Computed values

## ordered AlSb0.75P0.25 (Imma, #74)
PBEsol results
energy of mixing from AlP and AlSb in the P42/mnm structure: 38.28 meV/atom

## Mo5Se8Te2, Sc substituting for Mo (site 4 of 5) in a sheet, 20% Sc
HSE06 results
remark: doubtful
net spin moment of the cell: 0.500 μB
largest spin moment on one atom: 0.292 μB

## ScFeGa3 (Pm-3m), Zn substituting for Ga (10-fold site), 1 in 18
r²SCAN results
lattice constant a: 6.155 Å
mean distance from the doped site to its 10 nearest neighbours: 2.712 Å
change in volume per atom: 2.191 %

## Ge2Si8TaW4 (I4/mmm, #139), Ga replacing Ge (Ga_Ge), 25% Ga substitution
r²SCAN+rVV10+SOC results
density of states within about 0.4 eV of the Fermi level: 0.178 states/eV per atom

## As2In5N2Sb (Cm, #8)
LDA results
density of states within about 0.4 eV of the Fermi level: 0.154 states/eV per atom

## 2H-TaS2 (P63/mmc), Te substituting for S, 1 in 16
r²SCAN+D3(BJ) results
remark: doubtful: the cells may differ in a second way, such as a distortion that only some of them made, so their differences needn't come from the stated change
density of states within about 0.4 eV of the Fermi level: 0.550 states/eV per atom

## SrZn2AlSi (strontium zinc aluminum silicide) (I4mm, #107), (100) face, 4.2 Å thick layer
HSE06 results
work function: 3.43 eV

## Ge4SeSn4Te7 (P1, #1), neutral antisite Te on the Ge sublattice (Te_Ge) (site 2 of 4), 32-atom host supercell, chemical potentials taken from the elemental phases
PBEsol results
defect formation energy: 0.96 eV

## Fr2KYBr6 (Fm-3m)
SG4 results
remark: doubtful
hole mass (harmonic mean over directions): 1.946 m_e

## Sc3SeS2 (Immm), (001) surface, 11.1 Å film
optB86b-vdW results
remark: doubtful: it includes the strain energy of another functional's geometry
surface energy: 1.40 J/m2

## intermetallic Pt3Sn4 (C2/m, #12)
r²SCAN results
shortest distance between two atoms: 2.642 Å

## iron thiochromite (FeCr2S4) (C2/m, #12), (001) face, 5.1 Å thick layer
PBEsol+DMFT results
theoretical band gap: 0.00 eV